Task: estimate the AM05 result for ordered Si0.25Ge0.75 (space group P-6m2, hexagonal) (+1% strain applied along the [1-100] axis) (remark: doubtful: the gap is so narrow that the bands may be crossed or inverted).
Answer: calculated smallest direct gap 0.153 eV

Task: estimate the SCAN result for ZrPtGe (zirconium platinum germanide) (space group F-43m, cubic) (under an applied pressure of 4 GPa).
Answer: calculated smallest direct gap 2.212 eV

Q: What does MEAM (force field) give for CoFe3 intermetallic (space group C2/m, monoclinic) (remark: doubtful)?
A: The shear modulus (Hill average) is 54.89 GPa, the Young's modulus (Hill average) is 150.0 GPa, the highest zone-centre vibration of the computed cell is 289.0 cm⁻¹, the Poisson's ratio (Hill average) is 0.367, the longitudinal speed of sound in a polycrystal is 5.674 km/s and the transverse speed of sound in a polycrystal is 2.603 km/s.

Task: estimate the GGA-PBEsol result for PbSi3C4 (space group P3m1, trigonal).
Answer: bulk modulus 181 GPa

Task: estimate the r²SCAN result for germanium carbide (GeC) (space group P3m1, trigonal) ((0001)-plane biaxial strain: -4.5%, cell clamped out of plane).
Answer: hole mass (harmonic mean over directions) 0.472 m_e, energy relative to the unstrained cell 87.76 meV/atom and mean in-plane stress, positive in tension -29.03 GPa

Task: estimate the GGA-PBEsol result for PdNiP (palladium nickel phosphide) (space group P-62m, hexagonal).
Answer: density of states within about 0.2 eV of the Fermi level 0.628 states/eV per atom

Q: What does GGA-PBEsol give for ordered Cd0.5Zn0.5Se (space group P3m1, trigonal) (-0.5% biaxial strain parallel to (0001))?
A: The energy relative to the unstrained cell is 0.482 meV/atom and the mean in-plane stress, positive in tension is -0.494 GPa.

Q: What does r2SCAN+rVV10 give for PbVS3 (lead vanadium sulfide) (space group Pm-3m, cubic) (remark: doubtful: it includes the strain energy of another functional's geometry)?
A: The formation energy is -0.64 eV/atom.

Q: What does GGA-PBEsol give for NiCu intermetallic (space group P-6m2, hexagonal) (-1% biaxial strain parallel to (0001)) (remark: doubtful)?
A: The calculated band gap is 0.00 eV.

Q: What does rev-vdW-DF2 give for Nb2WMoS8 (niobium tungsten molybdenum sulfide) (space group P-6m2, hexagonal) (+1% strain applied along the [11-20] axis)?
A: The mean transverse strain is -0.184 %.

Q: What does PET-OMAD-S+D3(BJ) (machine-learned potential) give for calcium fluoride (CaF2) (space group P42/mnm, tetragonal) (under an applied pressure of 2.5 GPa)?
A: The lowest optical phonon at the zone centre (negative if imaginary) is -97.78 cm⁻¹.

Q: What does PBEsol+D3(BJ) give for GaAl2B3Sb6 (space group P3m1) (remark: doubtful: it includes the strain energy of another functional's geometry)?
A: The formation energy is 0.35 eV/atom.

Task: estimate the PET-MAD-S 1.6 (machine-learned potential) result for BAlN2 (space group P-4m2, tetragonal).
Answer: volume 8.0 Å³/atom

Q: What does r²SCAN give for FeCo4Ni (space group P3m1) (+1% biaxial strain in the (0001) plane, other dimensions held)?
A: The calculated band gap is 0.00 eV.

Task: estimate the rev-vdW-DF2 result for SnPbCSe (space group R3m, rhombohedral).
Answer: volume 25.9 Å³/atom

Task: estimate the GGA-PBE result for NiCu5 intermetallic (space group R-3m, rhombohedral).
Answer: formation energy 0.41 eV/atom